Computed values

Formula; System; Functional; Remark; ⁴⁷Ti principal hyperfine coupling constant (smallest in magnitude) [MHz]; Principal titanium-47 hyperfine parameter of intermediate magnitude [MHz]; Largest-magnitude principal value of the ⁴⁷Ti hyperfine tensor [MHz]; Core contribution to A_iso(⁴⁷Ti) [MHz]
AlN (aluminum nitride); substitutional Ti impurity at the Al site paired with a substitutional Si impurity at the Al site, charge +1, spin 1/2, about C1 symmetry, nucleus: Ti with 4 N at 1.95 to 2.06 Å, part of the defect and with the most spin; HSE06 hybrid DFT; "transition-metal guests' couplings missed their lab check; much of the isotropic part may be the PAW potential's error; the orbital term is left out, and may be large"; 18.5; 22.1; 68.0; 55.5